First-principles data

[PBE+D3(BJ)] h-MgO, neutral vacancy on the Mg sublattice, 32-atom supercell: highest spin magnetic moment among all atomic sites = 0.410 Bohr magnetons
[HSE] Mg3ZnF8 (Pmmm): computed largest gap near E_F = 7.796 eV, computed occupied-unoccupied gap = 7.796 eV
[rev-vdW-DF2] GeSb2S4 (R3m), neutral vacancy on the S sublattice (site 4 of 4), 28-atom supercell: mean outward relaxation of the nearest neighbours around the defect = -0.112 Å, maximum atomic displacement in the host lattice = 0.141 Å
[GGA-PBE] CaBiS2F, Br substituting for S (4-fold site) in a sheet, 25% Br (remark: doubtful): vacuum work function = 5.75 eV
[MACE-MPA-0 (machine-learned potential)] CoCuAl (I4mm), (100) surface, 5.7 Å film: surface energy = 1.97 J m⁻²
[r²SCAN] Lu4S5O (C2): mean clamped-ion dielectric constant = 5.685, zero-frequency electronic refractive index (directional average) = 2.384
[WC] wurtzite CdSe (P63mc), (10-10) surface, 7.5 Å film: surface energy = 0.33 J m⁻²
[GGA-PBEsol] Sn2SiGe3 (Cm), (010) facet, hydrogen-terminated film, 8.5 Å thick: computed E_g^dir = 1.134 eV
[GGA-PBE] Sn2GeSeTe2 (P21/m): length of lattice vector a = 7.548 Å, b = 4.358 Å, c-axis length = 10.76 Å, ρ = 6.047 g/cm³, mean NN distance = 2.933 Å, conventional unit-cell parameter β = 90.45 degrees
[r²SCAN] InScAl2O6 (P21/c), (001) facet, slab thickness = 10.3 Å: ionization potential (IP) = 7.01 eV
[MACE-MPA-0 (machine-learned potential)] GeSiS2O2 (C2): cell volume per atom = 19.3 Å³ per atom
[r²SCAN] L-SbOF, neutral vacancy on the O sublattice, 24-atom supercell: computed largest gap near E_F = 1.877 eV, computed occupied-unoccupied gap = 1.877 eV
[GGA-PBEsol] ScNbC2 (R-3m), (11-20) facet, slab thickness = 4.8 Å: surface energy = 3.42 J m⁻²
[GGA-PBEsol] TiTaAl4 (Amm2), (010) surface, 3.9 Å film: electronic density of states near the Fermi level (within about 0.2 eV) = 0.714 states/eV per atom
[GGA-PBE] NiAu (R-3m): highest spin magnetic moment among all atomic sites = 0.457 Bohr magnetons
[PBE+D3+SOC] beta-GaTe, isolated sheet, 1 layer thick: ionization potential (IP) = 5.15 eV; vs expt.: GaTe (C2/m): ionisation energy = 4.95 eV